Co2V2O7 (space group Fdd2, orthorhombic), transition: either
functional: HSE06 fit to orders
Curie-Weiss temperature from HSE06 energy mapping: 23 K